crystal & symmetry & system & functional & result \\
\hline
Ba$_2$LaAg$_5$S$_6$ & C2/m & (31$\bar{1}$) slab & r2SCAN+rVV10 & ionization potential (IP) 4.67 eV \\
ordered Mg$_{0.2}$Cd$_{0.8}$S & P3m1 & - & r²SCAN & density 4.24 g/cc; signed distance to the hull of all other phases (positive above) 8 meV per atom; cohesive energy of the solid 3.05 eV/atom \\
IrAsSe & P2$_1$3 & - & r2SCAN+rVV10 & net magnetization 0.00 Bohr magnetons per atom \\
Ti47MoIn16 & Cm & - & r²SCAN & maximum local moment m$_{max}$ 1.24 Bohr magnetons; magnetic polarization J 0.02 T; unsigned degree of spin polarisation at E$_F$ 4 % \\